DFT results

* gray antimony (Sb), (0001) facet, 3.7 Å film: GGA-PBE valence band maximum below the vacuum level 5.02 eV
* Al2SeS, v(Se)⁰ in a sheet, 36-atom cell: GGA-PBEsol (remark: doubtful) valence band maximum below the vacuum level 5.63 eV
* trigonal Ge4Si3C (11-20) surface (space group P3m1, No. 156), 7.5 Å film: r²SCAN valence band maximum below the vacuum level 4.69 eV
* GeSiCSn (space group R3m), (11-20) surface, 7.5 Å film: PBE+D3 valence band maximum below the vacuum level 4.48 eV